Calculated properties

When Mg3Y3RhAgZn [P-6] is calculated with GGA-PBEsol, the atomic volume is 21.7 A^3/atom.
When Sn2Te [P21/m] is calculated with r²SCAN+rVV10, the atomic volume is 36.2 A^3/atom.
We ran r2SCAN meta-GGA on ordered Cu2ZrTe0.5S2.5 [Cm] and found that its atomic volume is 20.1 A^3/atom.
We ran GGA-PBEsol on ordered Mg1.5Zn1.5Ga [Cmcm] and found that its atomic volume is 17.8 A^3/atom.
When Ru4CrV3 [Im-3m] is calculated with r2SCAN meta-GGA (remark: doubtful), the atomic volume is 13.5 A^3/atom.
When CoFe3N4 [P-43m] is calculated with r2SCAN meta-GGA, the atomic volume is 9.3 A^3/atom.
When AlCuPtMn [F-43m] is calculated with r2SCAN meta-GGA, the atomic volume is 13.9 A^3/atom.
We ran r2SCAN meta-GGA on Bi5Pb2Ba4 [P2/m] and found that its atomic volume is 39.2 A^3/atom.
When high-temperature BaGeO3 is calculated with SevenNet-0+D3(BJ) (machine-learned potential), the atomic volume is 17.3 A^3/atom.
We ran r2SCAN meta-GGA on TiAgScSeS3 [C2/m] and found that its atomic volume is 21.3 A^3/atom.
When Ag2V2Hf [Cmcm] is calculated with HSE06 hybrid DFT, the atomic volume is 17.0 A^3/atom.
When ordered Ta0.5Nb0.5Sn2 [I422] is calculated with SOGGA, the atomic volume is 21.6 A^3/atom.
We ran GGA-PBEsol on ordered Sr0.5Ca0.5AuSn [P-3m1] and found that its atomic volume is 24.7 A^3/atom.
We ran PET-OMat-S (machine-learned potential) on ordered Hf2.5Ti0.5MoN4 [P2/m] and found that its atomic volume is 11.1 A^3/atom.
We ran rev-vdW-DF2 on TaSe3 [P21/m] and found that its atomic volume is 21.8 A^3/atom.
When Ir3NbSi2 [P4/mmm] is calculated with MACE-MPA-0 (machine-learned potential), the atomic volume is 14.0 A^3/atom.